{"compound": "Bi2 Fe1 O6 Sc1", "space_group": "P4/mmm, tetragonal", "method": "AM05", "net magnetization [μB per atom]": 0.19}
{"compound": "Mn6S4SeTe", "space_group": "Cm", "system": "+1.5% uniaxial strain along [001]", "method": "r2SCAN", "remark": "not the ground state", "net magnetization [μB per atom]": 2.50}
{"compound": "Ag1 O8 P2 Rh1", "space_group": "C2/m, monoclinic", "method": "HSE06", "net magnetization [μB per atom]": 0.00}
{"compound": "Gd3SnN", "space_group": "Pm-3m", "method": "optPBE-vdW", "net magnetization [μB per atom]": 4.21}
{"compound": "Fe3 Ir1", "space_group": "P4/mmm, tetragonal", "system": "+3.6% equibiaxial strain in (001)", "method": "PBEsol+SOC", "net magnetization [μB per atom]": 2.15}
{"compound": "Li5 Mn1 Pt6", "space_group": "Immm, orthorhombic", "system": "lattice parameters set to Mg₅MnPt₆ values", "method": "r2SCAN+rVV10", "net magnetization [μB per atom]": 0.37}
{"compound": "Co4 Ge3 Ti1", "space_group": "I4/mmm, tetragonal", "method": "AM05", "net magnetization [μB per atom]": 0.28}
{"compound": "Ni1 O6 Sr2 U1", "space_group": "Fm3̄m, cubic", "method": "LDA+U", "net magnetization [μB per atom]": 0.20}